r2SCAN+rVV10 run on surface-hydroxylated (0001) α-Al2O3 (areal density of bridging OH = 15.3 nm⁻²), surface O atom (bonded to 2 Al, and to Co of the adsorbate; accepting an H bond from O; 0.1 Å below the adsorbate-free surface's top heavy atom) beside the adsorbed product of the step O-H* + CoCp2 → O-Co(C5H5)* + CpH, coverage 0.73 × 10¹⁴ cm⁻² (remark: the program warned about the relaxation's electronic state; the product may have lower forms) finished: O-Al bond length (min) = 1.77 angstrom, longest O–Al bond = 1.85 angstrom, bond length between surface O and adsorbate Co = 1.90 angstrom, acceptor···H separation in the H bond accepted from O–H = 2.13 angstrom